First-principles data

We ran HSE06 on BaLaCuTe2Se (space group Cmcm, #63) and found that its theoretical electronic band gap is 1.42 eV.

We ran r2SCAN on Ru2GeP (space group P2_1/c, #14) and found that its G-modulus is 103 GPa, its E is 266 GPa, its Poisson's ratio ν is 0.29, its density is 9.07 g cm⁻³, its inverse volume compressibility is 210 GPa and its A^U is 0.41.

We ran r2SCAN on HfNbNiSi2 (space group C2/m, #12) and found that its elastic modulus c44 is 126 GPa, its elastic modulus c55 is 113 GPa, its elastic modulus c66 is 125 GPa, its elastic modulus c15 is 2.3 GPa, its elastic modulus c25 is 0.8 GPa and its elastic modulus c35 is -1.2 GPa.

When Hg4MnTe5 (space group I-4, #82) is calculated with r2SCAN+rVV10, the magnetic moment is 0.00 Bohr magnetons per atom.

We ran r2SCAN on Eu2Zn2P3 (space group C2/m, #12) and found that its average Bader volume of Eu is 19.4 Å³, its average Bader volume of Zn is 14.1 Å³ and its average Bader volume of P is 26.0 Å³.

When ZnGaON (space group P3m1) is calculated with r2SCAN, the inverse volume compressibility is 157 GPa.

We ran r2SCAN+U on MgNiPt2O6 (space group Cmmm, #65) and found that its energy separation between the two highest valence bands is 0.21 eV.

We ran r2SCAN on HfTi3Mn2 (space group P4/mmm, #123) and found that its magnetic moment is 0.42 Bohr magnetons per atom.

We ran r2SCAN on NbRhCuGa (space group F-43m, #216) and found that its volume per atom is 14.4 A^3/atom.

When Ta4Co4Ir5 (space group I4/m) is calculated with r2SCAN, the absolute value of the spin moment μ_S at the Co site (SOC included) is 1.71 Bohr magnetons and the net μ_spin (SOC) is 6.21 μB per formula unit.

When Ba(AsF6)2 (space group P-1, #2) is calculated with r2SCAN+rVV10, the elastic modulus c44 is 18.2 GPa, the elastic modulus c55 is 13.3 GPa, the elastic modulus c66 is 18.2 GPa, the elastic modulus c14 is -3.7 GPa, the elastic modulus c15 is 5.0 GPa and the elastic modulus c16 is -5.4 GPa.

When Ru4Al3B2 (space group P4/mmm, #123) is calculated with r2SCAN, the V_zz(B) is 0.47 ×10²¹ V/m², the boron electric field gradient (EFG) asymmetry parameter is 0.72, the B quadrupolar coupling constant C_Q (absolute value) is 0.460 MHz and the frequency of the uppermost B NQR line is 0.249 MHz.

When CaAg2Au10 (space group Fmmm, #69) is calculated with r2SCAN, the worst-axis ρ_0λ is 19.4 ×10⁻¹⁶ Ω m².

When TaNbCo4 (space group F-43m, #216) is calculated with r2SCAN, the N(E_F) is 0.63 per eV per atom.

When Hf6Zn5In (space group Immm, #71) is calculated with r2SCAN, the abs. cross section per particle volume (small sphere in water, 400–700 nm) is 15 μm²/μm³ and the abs. cross section per particle volume (small sphere in water, 700–1350 nm) is 5.0 μm²/μm³.

We ran r2SCAN+rVV10 on TaIrSe4 (space group Cm, #8) and found that its mean net atomic charge of Ir from Bader analysis is 0.08 e, its mean net atomic charge of Ta from Bader analysis is 1.84 e and its mean net atomic charge of Se from Bader analysis is -0.48 e.

We ran r2SCAN on ScNiGa2 (space group Cmcm, #63) and found that its V_zz(Sc) is -2.14 ×10²¹ V/m², its scandium electric field gradient (EFG) asymmetry parameter is 0.80, its Sc quadrupolar coupling constant C_Q (absolute value) is 11.4 MHz, its frequency of the uppermost Sc NQR line is 2.27 MHz, its V_zz(Ni) is 2.84 ×10²¹ V/m² and its nickel electric field gradient (EFG) asymmetry parameter is 0.44.

We ran r2SCAN on NiRhZnIn (space group F-43m) and found that its Im ε_inter at ħω = 3 eV is 7.2 and its Im ε_inter at ħω = 5 eV is 8.7.

When AgInSn2Br6 (space group R3) is calculated with r2SCAN+rVV10, the volume per atom is 33.1 A^3/atom.

We ran r2SCAN+rVV10 on Tb5Sb3 (space group P6_3/mcm, #193) and found that its Tb 5d partial density of states at the Fermi level per eV per Tb atom is 0.97, its Sb 5s partial density of states at the Fermi level per eV per Sb atom is 0.006 and its Sb 5p partial density of states at the Fermi level per eV per Sb atom is 0.082.

We ran r2SCAN+rVV10 on Rb4Y3NpS8 (space group R-3m) and found that its mean net atomic charge of Rb from Bader analysis is 0.80 e, its mean net atomic charge of Y from Bader analysis is 2.04 e, its mean net atomic charge of Np from Bader analysis is 1.90 e and its mean net atomic charge of S from Bader analysis is -1.40 e.

We ran r2SCAN on LaCoCuP2 (space group I-4m2, #119) and found that its slope of ln(magnetic moment) vs. ln(volume) is 1.09 and its inverse volume compressibility is 102 GPa.

We ran r2SCAN on Y3AlGe3 (space group Cmcm, #63) and found that its reflectance at 450 nm is 47 %, its reflectance at 550 nm is 46 %, its reflectance at 633 nm is 51 % and its reflectance at 650 nm is 52 %.

We ran r2SCAN on Sc2Fe2Ge2C (space group C2/m, #12) and found that its slope of ln(magnetic moment) vs. ln(volume) is 1.17 and its inverse volume compressibility is 121 GPa.